Calculated properties

| Compound | Case | Theory | Remark | Result |
|---|---|---|---|---|
| stack of SiO2 on the polar faces of 4H-SiC (model 3) | interface 1, the Si face, (0001), of 4H-SiC against SiO2 | DFT (r2SCAN) | one small model of the interface; the same calculation in HSE06 missed its lab check | valence band offset (VBM of 4H-SiC less that of amorphous SiO2) 2.08 eV; conduction band offset (CBM of amorphous SiO2 less that of 4H-SiC) 1.68 eV |
| HfO2/SiO2 stack on a (110)-oriented silicon substrate, with SiO2 next to the silicon | interface 1, the upper (110) face of Si against SiO2 | hybrid DFT (HSE06) | one small model of the interface; this method missed its lab check | ΔEV = EV(Si) − EV(a-SiO2) 3.54 eV; conduction-band discontinuity ΔEc, amorphous SiO2 minus Si 2.81 eV |
| SiO2 on Si(001) | IF1 | TASK | one small model of the interface; the same calculation in HSE06 missed its lab check | ΔEV = EV(Si) − EV(a-SiO2) 3.39 eV; conduction-band discontinuity ΔEc, amorphous SiO2 minus Si 4.10 eV |